formula; case; theory; remark; result
a-Al2O3 with F coverage of 7.2 nm⁻²; "F atom (bonded to C; one of 2 alike) of intact adsorbed CHF3, adsorbate coverage of 0.90 per nm²"; HSE06 ΔSCF on r2SCAN+rVV10 geometries; "its lab check passed, but had no case like this; one small patch, and a learned potential made the glass; the surface is metastable, as it has a lower form"; F 1s binding energy (referenced to the vacuum level of the adsorbate-free surface, calibrated to one measured line) 695.31 eV
Ir(111)-(2×2) with 0.25 ML of O in fcc sites; "F atom (bonded to W, and to Ir of the surface; one of 2 alike) of intact adsorbed WF6, adsorbate coverage of 0.98 per nm²"; RPBE ΔSCF on r2SCAN+rVV10 geometries; "its lab check passed, but had no case like this; partly dissociated, with a bond stretched by over 18%; a bond of the surface opens"; F 1s core-electron binding energy (CEBE) from EF on a scale anchored to one measured line 683.13 eV